Simulation summary

| formula | system | method | remark | Ti 2p BE shift referenced to the titanium-on-hafnium defect with charge 0 [eV] |
|---|---|---|---|---|
| monoclinic HfO2 | fluorine incorporated on the oxygen sublattice adjacent to titanium incorporated on the hafnium sublattice, charge +1, on the O site with 3 Hf at 2.04 to 2.14 Å, atom: Ti with 6 O at 1.89 to 2.27 Å and 1 F at 2.14 Å, part of the defect | PBEsol ΔSCF on r2SCAN geometries | such values missed their lab check, which had only other elements | 0.38 |